Computed values

| formula | symmetry | case | theory | remark | result |
|---|---|---|---|---|---|
| Ta_4 cluster on the clean α-Al$_{2}$O$_{3}$(0001) surface | - | lowest-energy non-flat-lying structure | r2SCAN+rVV10 | - | shortest Ta-Ta distance within the cluster 2.56 Å; shortest distance to a surface O atom 2.18 Å; net Bader charge on the cluster 0.71 e; net Hirshfeld spin moment on the cluster 3.2 μB; adhesion energy against the free cluster frozen in this shape (positive if bound) 6.41 eV |
| Ir_ML/Cu(111) (pseudomorphic) | - | - | r2SCAN+rVV10 | the added element's arrangement is assumed | work function 5.76 eV |
| solution-phase equilibrium C$_{2}$H$_{3}$O$_{3}$⁻ + [Co(H$_{2}$O)$_{6}$]²⁺ ⇌ [Co(C$_{2}$H$_{3}$O$_{3}$)(H$_{2}$O)$_{4}$]⁺ + 2 H$_{2}$O (solvent: water) | - | ligand, in any protonation state: glycolate | ωB97M-V/SMD//B3LYP-D4 with no outer waters | this method missed its lab check; the method's mean absolute error on like measurements is 8.1 log units | log10 of the binding constant at 25 °C 6.1; standard Gibbs energy of reaction at 25 °C -34.9 kJ/mol |
| diamond cubic Si | Fd-3m | interstitial Ge, in its lowest form at each charge | DFT-r2SCAN | - | relaxation volume (charge +2, Fermi level at the valence band top) 16.2 Å³; relaxation volume (charge +2, Fermi level at the conduction band bottom) 10.5 Å³; slope of the formation energy with tensile biaxial strain in the (001) plane (charge +2, Fermi level at the valence band top) -124 meV/%; slope of the formation energy with tensile strain under uniaxial stress along [110] (charge +2, Fermi level at the valence band top) -58 meV/% |
| clean W(110) | - | reaction Mo(CO)6 → Mo(CO)5* + CO* at a full inhibitor layer of octylphosphonic acid (bound by OctPO3H2 → PC8H18O3* + ½ H2; 5.4 per nm²), less one molecule per cell,, at a gas pressure of 10 Pa, in a 1.48 nm² simulation cell | transition-state theory on optB88-vdW//r2SCAN+rVV10 | not checked against measurements; from a constrained structure, not a true saddle; the inhibitors move aside, over an unknown barrier; the reference layer relaxed to a lower form; the top may be a constrained point on the way into the layer; with estimated vibrations | Arrhenius activation energy of the reaction from the adsorbed state (250 °C) 4.18 eV; log10 of the rate constant of the reaction from the adsorbed state in s⁻¹ (250 °C) -28.2; log10 of the reaction probability per collision (250 °C) -38.9 |
| wurtzite GaN | - | phosphorus at the nitrogen position (P$_\text{N}$), uncharged | DFT-r2SCAN | - | displacement of P from the lattice site 0.02 Å |
| H-covered diamond(100) at 4.0 H atoms/nm², starting from the clean (2×1) symmetric-dimer surface | - | reaction H(g) → H(surface), periodic surface cell, 1.01 nm² in area | rev-vdW-DF2//r2SCAN+rVV10 | r2SCAN+rVV10 missed its lab check on metals; r2SCAN+rVV10's magnetism here may be an artefact | mean reaction energy (from zero up to this coverage) -4.38 eV |
| pair of neutral Te and Bi atoms in vacuum | - | lowest-energy electronic solution found, vs. two non-interacting atoms | scalar-relativistic LDA | not checked against measurements | interaction energy (0.9 Å apart) 595.9 eV; interaction energy (1 Å apart) 378.1 eV; interaction energy (1.1 Å apart) 242.3 eV |
| aqueous cleavage of the Si-C bond of Si(OH)3-CH2SiH3 (a cluster model of SiC or SiCO) by OH⁻ with N(CH3)4⁺ | - | extra explicit H2O: 3, etchant: 1 mol/L, preassociated, mechanism: associative | B3LYP-D4/C-PCM | this method missed its lab check | Gibbs energy rise at 25 °C (between the two points that set ωB97M-V's barrier) 131.6 kJ/mol |
| dissociation of gaseous SeHBr⁺ into SeBr and H⁺ | - | - | ωB97M-V//ωB97X-D3(BJ) | not checked against measurements | dissociation energy at 0 K 7.16 eV |
| decomposition of surface-bound SiCl$_{3}$I to SiCl$_{2}$I* and Cl* on Ru/Si-terminated CsCl-type RuSi (110) | - | - | harmonic transition-state theory on rev-vdW-DF2 | this method missed its lab check on barriers; only an estimate, as no saddle converged | log10 of the forward rate constant in s⁻¹ (200 °C) 11.6; log10 of the forward rate constant in s⁻¹ (300 °C) 11.9; log10 of the forward rate constant in s⁻¹ (400 °C) 12.0; log10 of the backward rate constant in s⁻¹ (300 °C, per site at unit coverages) 1.1; log10 of the reaction probability per collision from the gas (300 °C) 0.0 |
| interstitial O near the interface of amorphous SiO2 on amorphous InGaZnO4 | - | 1.6 Å into the amorphous SiO2 from interface 2, bonded to 2 O at charge +2, bonded to 2 Si at charge -2 | HISS | one site in one model; one charge is only metastable; its depth differs with its charge; the same calculation in HSE06 missed its lab check | transition level above valence band of amorphous InGaZnO4 (+2/+1) -0.40 eV |
| wurtzite Ga0.75Sc0.25N with Lu on 12.5% of the cation sites | - | stress-free, one quasi-random Ga30Sc12Lu6N48 cell, single domain | DFT-r2SCAN | the same calculation in r2SCAN+rVV10 missed its lab check | piezoelectric constant d33 19.2 pm/V; piezoelectric constant d31 -7.2 pm/V; piezoelectric constant d15 -2.7 pm/V; piezoelectric constant d33,f of a clamped film (along c) 10.45 pm/V |
| bare TiN(100) | - | reaction imidazole → C3H3N2* + H* (by C-H scission, on the surface's metal atoms), 1.16 nm² cell | optB88-vdW//r2SCAN+rVV10 | not checked against measurements; its electronic state is in doubt | reaction energy (from the separated reactants to the adsorbed products) -0.80 eV |
| wurtzite Al$_{0.67}$Sc$_{0.33}$N(0001) film sandwiched between Ti-terminated TiN(111) electrodes under short-circuit conditions | - | 8 cation planes thick, ordered alloy with zigzag chains of the rarer cation, at -1% biaxial strain, rock-salt TiN strained to fit the film, abrupt single-domain model | r2SCAN+rVV10 | not checked against measurements; the electrode is strained by up to 6.5% | out-of-plane zero-field polarization of the structure in the film's middle (counted from the layered hexagonal structure) 118.5 μC/cm²; electric displacement field in the film's middle 121.6 μC/cm²; out-of-plane strain in the film's middle (relative to the bulk at the same in-plane lattice) 0.7 % |
| gas-phase dipolar dissociation e⁻ + RuH$_{2}$(CO)$_{4}$ → RuH$_{2}$(CO)$_{3}$⁻ + CO⁺ + e⁻ | - | - | r2SCAN-D4//ωB97X-D3(BJ) | not checked against measurements | thermochemical threshold energy at 0 K 13.66 eV |